{"formula": "tetragonal Au4CuZn4", "sg": "I4/mmm", "xc": "r2SCAN", "g(EF) [per eV per atom]": 0.27}
{"formula": "hexagonal Al3Ge2Sr3Zn", "sg": "P-62m", "xc": "r2SCAN", "g(EF) [per eV per atom]": 0.33}
{"formula": "ScAgIn", "sg": "P-62m", "xc": "r2SCAN", "g(EF) [per eV per atom]": 0.38}
{"formula": "tetragonal IrP2RuY", "sg": "I-4m2", "xc": "r2SCAN", "g(EF) [per eV per atom]": 0.32}
{"formula": "tetragonal N3Ti4", "sg": "I4/mmm", "xc": "r2SCAN", "g(EF) [per eV per atom]": 0.52}
{"formula": "tetragonal In2Zr", "sg": "I41/amd", "xc": "r2SCAN", "g(EF) [per eV per atom]": 0.32}
{"formula": "monoclinic Ag4La3Zn2", "sg": "C2/m", "xc": "r2SCAN", "g(EF) [per eV per atom]": 0.70}
{"formula": "Pd2RuTe6", "sg": "Pnnm", "xc": "r2SCAN+rVV10", "g(EF) [per eV per atom]": 0.36}
{"formula": "Sc4InSiC2", "sg": "P-6m2", "xc": "r2SCAN", "g(EF) [per eV per atom]": 0.34}
{"formula": "orthorhombic Mo2Nb2Zr", "sg": "Cmcm", "xc": "r2SCAN", "g(EF) [per eV per atom]": 1.07}
{"formula": "monoclinic Ag3SnSr2", "sg": "Cm", "xc": "r2SCAN", "g(EF) [per eV per atom]": 0.45}
{"formula": "cubic Ga3Hf", "sg": "Pm-3m", "xc": "r2SCAN", "g(EF) [per eV per atom]": 0.33}
{"formula": "Y2Cu3Au", "sg": "Imm2", "xc": "r2SCAN", "g(EF) [per eV per atom]": 0.50}
{"formula": "CNb2P MAX phase", "xc": "r2SCAN", "g(EF) [per eV per atom]": 0.33}
{"formula": "monoclinic As4HfNiPd3Zr2", "sg": "Pm", "xc": "r2SCAN", "g(EF) [per eV per atom]": 0.10}
{"formula": "monoclinic Mo2Pt2Rh5", "sg": "C2/m", "xc": "r2SCAN", "g(EF) [per eV per atom]": 0.85}
{"formula": "tetragonal Au11Ba", "sg": "I41/amd", "xc": "r2SCAN", "g(EF) [per eV per atom]": 0.29}
{"formula": "monoclinic Li2NiO6Rh2", "sg": "C2/m", "xc": "r2SCAN+U", "g(EF) [per eV per atom]": 0.29}
{"formula": "orthorhombic FeN4Ti6", "sg": "Cmcm", "xc": "r2SCAN", "g(EF) [per eV per atom]": 0.44}
{"formula": "WFePd6", "sg": "P4/mmm", "xc": "r2SCAN", "g(EF) [per eV per atom]": 0.50}
{"formula": "Ca3Au8Bi", "sg": "R3m", "xc": "r2SCAN", "g(EF) [per eV per atom]": 0.34}
{"formula": "Y2Rh4In3", "sg": "Cmce", "xc": "r2SCAN", "g(EF) [per eV per atom]": 0.45}
{"formula": "Hf4Ni2Ga5", "sg": "P2/m", "xc": "r2SCAN", "g(EF) [per eV per atom]": 0.43}
{"formula": "rhombohedral Ir6La12Rh", "sg": "R-3", "xc": "r2SCAN", "g(EF) [per eV per atom]": 0.64}